First-principles data

An O atom (bonded to 2 In and 2 Ga; 3.26 Å from the defect) at an O vacancy (charge 0; the missing O was bonded to 1 In and 2 Ga; nearest metals Ga at 1.5 Å, In at 1.9 Å, Ga at 2.4 Å, In at 3.2 Å and Ga at 3.6 Å) in a-InGaO (In:Ga = 1:2) was studied in LAK on r2SCAN geometries (remark: such values missed their lab check; a learned potential made the glass), where its quadrupole coupling C_Q of ¹⁷O equals 3.11 MHz.
Within HSE06 on r2SCAN geometries, an O atom (bonded to 3 Ga; 2.47 Å from the defect) at interstitial H (charge -1; as H on metal; nearest metals Ga at 1.6 Å, Zn at 1.8 Å, Ga at 2.8 Å, Ga at 2.9 Å and Ga at 3.0 Å) in amorphous InGaZnO_x (In/Ga/Zn molar ratio 1/4/1) (remark: such values missed their lab check; a learned potential made the glass; usually not the lowest form at this charge) is found to have a quadrupole coupling C_Q of ¹⁷O of 7.03 MHz.
Within LAK on r2SCAN geometries, an O atom (bonded to 2 In, 1 Ga and 1 Zn; 2.88 Å from the defect) at an O vacancy holding one H (charge -1; as H on metal; the missing O was bonded to 2 In and 2 Zn; nearest metals Zn at 1.8 Å, Zn at 1.9 Å, In at 2.4 Å, In at 3.1 Å and Zn at 3.5 Å) in amorphous InGaZnO_x (In/Ga/Zn molar ratio 2/1/3) (remark: such values missed their lab check; a learned potential made the glass; the structure isn't a minimum in HSE06; it may ionize in a larger cell; metals trap two of the electrons, and in HSE06 such forms are almost never as stable as charge +1) is found to have a quadrupole coupling C_Q of ¹⁷O of 2.12 MHz.
An O atom (of a hydroxyl; neighbours Ga at 1.90 Å (which has 5 O), Zn at 2.02 Å (4 O); H at 0.973 Å; 0.97 Å from the defect) at interstitial H (charge +1; as a hydroxyl; nearest metals Ga at 2.4 Å, Ga at 2.4 Å, Zn at 2.5 Å, Zn at 2.6 Å and Zn at 2.9 Å) in a-GaZnO (Ga:Zn = 1:1) was studied in HSE06 on r2SCAN geometries (remark: such values missed their lab check; a learned potential made the glass), where its quadrupole coupling C_Q of ¹⁷O equals -5.61 MHz and its field-gradient asymmetry η equals 0.88.
An O atom (bonded to 1 Ga and 3 Zn; 3.48 Å from the defect) at interstitial H (charge -1; as a hydroxyl; nearest metals Ga at 2.4 Å, Zn at 2.6 Å, Zn at 2.7 Å, Zn at 3.1 Å and Ga at 3.2 Å) in amorphous Ga-Zn oxide (Ga:Zn = 2:1) was studied in LAK on r2SCAN geometries (remark: such values missed their lab check; a learned potential made the glass; metals trap two of the electrons), where its quadrupole coupling C_Q of ¹⁷O equals -1.38 MHz.
Within DFT (r2SCAN), an O atom (bonded to 2 Ga and 1 Zn; to 1 In, 2 Ga and 1 Zn without the defect; 2.90 Å from the defect) at an O vacancy holding two H (charge 0; as two H on metals; the missing O was bonded to 2 In and 1 Zn; nearest metals Zn at 2.0 Å, In at 2.1 Å, Zn at 2.9 Å, In at 3.1 Å and Zn at 3.4 Å) in amorphous InGaZnO_x (In/Ga/Zn molar ratio 2/1/2) (remark: such values missed their lab check; a learned potential made the glass; includes a lasting rearrangement of the glass) is found to have a quadrupole coupling C_Q of ¹⁷O of -3.46 MHz and a field-gradient asymmetry η of 0.36.
Within LAK on r2SCAN geometries, an O atom (bonded to 2 In and 2 Ga; 3.15 Å from the defect) at an O vacancy (charge 0; the missing O was bonded to 2 In and 1 Ga; nearest metals Ga at 1.5 Å, In at 1.9 Å, In at 2.4 Å, In at 3.2 Å and Ga at 3.3 Å) in a-InGaO (In:Ga = 2:1) (remark: such values missed their lab check; a learned potential made the glass) is found to have a quadrupole coupling C_Q of ¹⁷O of 4.60 MHz.
An O atom (bonded to 3 Ga; 2.53 Å from the defect) at an O vacancy holding two H (charge +2; as one H on metal and a hydroxyl; the missing O was bonded to 3 Ga; nearest metals Ga at 1.8 Å, Ga at 1.8 Å, Ga at 2.3 Å, Ga at 2.9 Å and Ga at 3.3 Å) in amorphous Ga2O3 was studied in HSE06 on r2SCAN geometries (remark: such values missed their lab check; a learned potential made the glass), where its quadrupole coupling C_Q of ¹⁷O equals 5.14 MHz.
Within HSE06 on r2SCAN geometries, an O atom (bonded to 1 In and 4 Zn at 1.96 to 2.52 Å) in a-InZnO (In:Zn = 1:3) (no defects, quench #5) (remark: such values missed their lab check; a learned potential made the glass) is found to have a quadrupole coupling C_Q of ¹⁷O of -0.89 MHz.
Within DFT (r2SCAN), an O atom (bonded to 1 In, 1 Ga and 1 Zn at 1.83 to 2.17 Å) in amorphous InGaZnO_x (In/Ga/Zn molar ratio 1/3/6) (no defects, quench #6) (remark: such values missed their lab check; a learned potential made the glass) is found to have a quadrupole coupling C_Q of ¹⁷O of 4.78 MHz and a field-gradient asymmetry η of 0.85.
Within DFT (r2SCAN), an O atom (bonded to 3 In; 3.35 Å from the defect) at interstitial H (charge +1; as a hydroxyl; nearest metals In at 2.6 Å, In at 2.7 Å, In at 2.7 Å, Zn at 2.9 Å and Ga at 2.9 Å) in amorphous InGaZnO_x (In/Ga/Zn molar ratio 5/1/6) (remark: such values missed their lab check; a learned potential made the glass; includes a lasting rearrangement of the glass) is found to have a quadrupole coupling C_Q of ¹⁷O of 5.24 MHz and a field-gradient asymmetry η of 0.48.
Within HSE06 on r2SCAN geometries, an O atom (bonded to 2 Ga and 1 Zn at 1.82 to 2.28 Å) in a-GaZnO (Ga:Zn = 5:1) (no defects, quench #5) (remark: such values missed their lab check; a learned potential made the glass) is found to have a quadrupole coupling C_Q of ¹⁷O of 5.10 MHz.